Within r²SCAN+U, VCa$_{2}$BaF$_{8}$ [P2/m] is found to have a net magnetic moment of 0.25 μB per atom.
Within r2SCAN, Co$_{3}$Zr$_{2}$ [Fdd2] is found to have a states at the Fermi level of 0.87 per eV per atom.
Within r2SCAN, Ag5SF4 [I4/m] is found to have a states at the Fermi level of 0.48 per eV per atom.
hexagonal-diamond germanium was studied in r2SCAN, where its r2SCAN gap without the coupling equals 0.10 eV.
Ru$_{5}$V$_{2}$Ge [Pbam] was studied in r2SCAN, where its electrons per atom (filled shells, Ge 4p) equals 2.9 and its band centre from the Fermi level (filled shells, Ge 4p) equals -4.49 eV.
InAu$_{6}$Mn [C2/m] was studied in r2SCAN, where its volume equals 17.7 Å³ per atom.
Within r2SCAN, ZnPd$_{3}$Mn$_{2}$ [P2/m] is found to have an electrons per atom (filled shells, Mn 3d) of 5.4, a band centre from the Fermi level (filled shells, Mn 3d) of -3.78 eV, an electrons per atom (filled shells, Pd 4d) of 9.5, a band centre from the Fermi level (filled shells, Pd 4d) of -3.65 eV, an electrons per atom (filled shells, Zn 3d) of 10 and a band centre from the Fermi level (filled shells, Zn 3d) of -7.58 eV.
The 99Ru Mössbauer spectrum of Ru$_{5}$CrTi$_{6}$ [Immm] was studied in r2SCAN, where its mean isomer shift against Ru metal equals 0.06 mm/s.
Within r²SCAN+rVV10, B1 rubidium iodide is found to have a distance to the next valence band of 0.00 eV.
Within r2SCAN, CuTiP$_{2}$O$_{8}$ [P2$_{1}$/m] is found to have an elastic constant (C46) of 15.4 GPa.
La$_{2}$O$_{4}$ [Amm2] was studied in r2SCAN, where its mean Bader charge (La) equals 2.11 e and its mean Bader charge (O) equals -1.06 e.
Within r2SCAN, PdGdSb$_{2}$ [P4/nmm] is found to have a bulk modulus of 72 GPa.